First-principles data

r2SCAN-D4/SMD//B3LYP-D4 gives the aqueous cleavage of the Ga-N bond of Ga(OH)2(H2O)-NHGa(OH)2(H2O) (a cluster model of GaN) by HF with H3O⁺ (3 further explicit waters, etchant at 1 mol/L, its parts already together, a path on which the metal first binds the new group) (remark: this method missed its lab check; no saddle was found, so a constrained structure stands in for it; includes the metal's uptake of water; the metal may hold too few waters; forms with a further bridge, which can be much lower, were left out) a free energy of the second transition state (Ga–N bond breaking) relative to the isolated reactants at 25 °C of -1.5 kJ mol⁻¹.
PBE0-D3(BJ)/SMD//B3LYP-D4 predicts that the H3O⁺-promoted hydrolysis of the Si–N bond of the Si3N4 model cluster Si(NH2)2(OH)-NHSiH3 in water (extra explicit waters: 4, etchant: 1 M, mechanism: associative) (remark: this method missed its lab check; in ωB97M-V/SMD it lies below a neighboring minimum, so is no barrier from that side) has a relative free energy of the second transition structure (H transfer) at 25 °C, with the sum of the isolated reactants set to zero of -19.7 kJ mol⁻¹ and a free energy of the third transition state (2 hydrogen transfers) relative to the isolated reactants at 25 °C of -19.3 kJ mol⁻¹.
LC-ωPBE-D3(BJ)/SMD//B3LYP-D4 gives the aqueous cleavage of the Si-O bond of SiF3-OSi(CH3)3 (a cluster model of a silylated oxide or low-k film) by water (3 further explicit waters, in pure water, associative path) (remark: this method missed its lab check; in ωB97M-V/SMD it lies below a neighboring minimum, so is no barrier from that side) a relative free energy of the second transition structure (H transfer) at 25 °C, with the sum of the isolated reactants set to zero of 19.1 kJ mol⁻¹.
ωB97M-V/SMD//B3LYP-D4 predicts that the aqueous cleavage of the Sn-O bond of Sn(OH)3-OSn(OH)2CH3 (a cluster model of a tin-oxo resist) by H2O2 (keeping its O-O bond) (3 added explicit waters, c(etchant) = 1 mol/L, via initial addition of the new group to the metal) (remark: this method missed its lab check; in ωB97M-V/SMD it lies below a neighboring minimum, so is no barrier from that side; includes the metal's uptake of water; the metal may hold too few waters; forms with a further bridge, which can be much lower, were left out) has a relative free energy of the second transition structure (H transfer) at 25 °C, with the sum of the isolated reactants set to zero of -46.9 kJ mol⁻¹.
LC-ωPBE-D3(BJ)/SMD//B3LYP-D4 gives the aqueous cleavage of the V-O bond of VO(OH)2-OVO(OH)2 (a cluster model of V2O5) by F⁻ (3 further explicit waters, etchant at 1 mol/L, a path on which the metal first binds the new group) (remark: this method missed its lab check; the vibrations don't confirm a saddle; includes the metal's uptake of water; the metal may hold too few waters; forms with a further bridge, which can be much lower, were left out) a free energy of the second transition state (V–O bond breaking) relative to the isolated reactants at 25 °C of 23.5 kJ mol⁻¹.